Calculated properties

| Formula | Space group | System | Functional | Remark | Result |
|---|---|---|---|---|---|
| CHNH2(ads) → CNH2(ads) + H(ads) on Si-terminated tetragonal MoSi2(112) | - | - | rev-vdW-DF2 | this method missed its lab check; the surface itself rearranges | activation barrier from the adsorbed reactant 0.94 eV |
| surface reaction NH3_ads → NH2_ads + H_ads on Ir(111) with 13.6 × 10¹⁴ cm⁻² of preadsorbed F | - | in-plane cell area 1.03 nm² | optB88-vdW//rev-vdW-DF2 | not checked against measurements | reaction energy (each species adsorbed separately) 1.45 eV |
| the aqueous reaction HOOCCOOH + In(OH)2(OGa(OH)2(H2O))(H2O) → Ga(OH)2(OC(O)(C(O)(OH)))(H2O) + In(OH)3(H2O) | - | undissociated molecules at 1 mol/L in pure water, no explicit solvent | ωB97M-V/C-PCM//B3LYP-D4 | checked against only a few measurements | Gibbs energy of reaction at 25 °C 16.0 kJ/mol |
| α-cristobalite SiO2(101) with 4.9 F per nm² | - | etch step (*O)3SiF + FNO(g) → (*O)2SiF2 + *ONO (FNO breaking the Si-O back bond), 1.63 nm² cell | r2SCAN+rVV10 | - | length of the new Si-F bond in the product 1.57 Å; length of the new O-N bond in the product 1.68 Å |
| dimagnesium plumbide | Pnma | r2SCAN-optimized geometry with lattice parameters b < a < c | LAK + Boltzmann transport with a constant mean free path | the same calculation in r2SCAN missed its lab check; a component's sign depends on the scattering that is assumed | ordinary weak-field Hall coefficient at 295 K (negative if electron-like) (field along a) -0.005 ×10⁻¹⁰ m³/C; ordinary weak-field Hall coefficient at 295 K (negative if electron-like) (field along b) -11.1 ×10⁻¹⁰ m³/C; ordinary weak-field Hall coefficient at 295 K (negative if electron-like) (field along c) -1.00 ×10⁻¹⁰ m³/C; ordinary weak-field Hall coefficient at 295 K (negative if electron-like) (averaged over directions) -4.04 ×10⁻¹⁰ m³/C |
| bimolecular gas-phase exchange WF6 + Al(CH3)3 → W(CH3)F5 + Al(CH3)2F | - | - | r2SCAN-D4//ωB97X-D3(BJ) | not checked against measurements | reaction enthalpy at 298 K -20.0 kJ/mol |
| N-decorated O vacancy near the interface of amorphous Al2O3 on amorphous InGaZnO4 | - | 0.7 Å into the a-InGaZnO4 from interface 2 | DFT-HSE06 | one site in one model | net spin moment (charge state +1) 0.00 μB; length of the N atom's shortest bond, to O (charge state +1) 1.545 Å; intrinsic atomic orbital (IAO) charge of the N atom (charge state +1) -0.60 e |
| gaseous NCl2⁻ | - | triplet, in loosely held pieces, anion of: nitrogen dichloride | ωB97M-V//ωB97X-D3(BJ) | - | electronic energy of the singlet relative to the triplet 0.24 eV |
| bare Si(100) slab with p(2×2) dimer buckling | - | C atom (bonded to H, 2 C and Co; one of 4 alike) of intact adsorbed CoCp(CO)2, surface coverage 0.85 nm⁻² | HSE06 ΔSCF on r2SCAN+rVV10 geometries | its lab check passed, but had no case like this; partly dissociated, with a bond stretched by over 18%; less sure, as electrons probably drifted into a level that the hole pulls down | core-level C 1s binding energy (from the vacuum level of the adsorbate-free surface, calibrated to one measured line) 289.54 eV |
| amorphous HfO2 surface with an F coverage of 6.7 nm⁻² | - | ligand transfer F* + AlH(CH3)2 → H* + AlF(CH3)2, which hands H to a top Hf atom (originally bonded to 5 F and 1 O), surface area of 1.19 nm² per cell | RPBE//r2SCAN+rVV10 | r2SCAN+rVV10 missed its lab check on barriers; a higher saddle may lie on the way; a lower path may exist; one patch of a glass that a learned potential made; the barrier may be largely the molecule's release from another site; the surface is metastable, as it has a lower form | activation barrier (from the adsorbed state) 1.74 eV; transition-state energy (relative to the separated reactants) 0.71 eV; reverse barrier (from the adsorbed products) 1.15 eV; overall barrier (largest rise from any state to a later one, desorption included) 1.74 eV |
| CNH* → NH* + C* on Al/Ni-terminated NiAl(110) | - | - | harmonic transition-state theory on r2SCAN+rVV10//rev-vdW-DF2 | the same calculation in rev-vdW-DF2 missed its lab check on barriers | log10 of the forward rate constant in s⁻¹ (200 °C) 2.4; log10 of the forward rate constant in s⁻¹ (300 °C) 4.2; log10 of the forward rate constant in s⁻¹ (400 °C) 5.5; log10 of the backward rate constant in s⁻¹ (300 °C, per site at unit coverages) 0.7 |
| gas-phase reaction ZrCpCl3 → ZrCpCl2 + Cl | - | - | ωB97M-V//PBE0-D3(BJ) | not checked against measurements | bond dissociation enthalpy at 298 K 457.5 kJ/mol; Gibbs energy of reaction at 298 K and 1 bar 410 kJ/mol; Gibbs energy of reaction at 500 K and 1 bar 379 kJ/mol; Gibbs energy of reaction at 700 K and 1 bar 347 kJ/mol |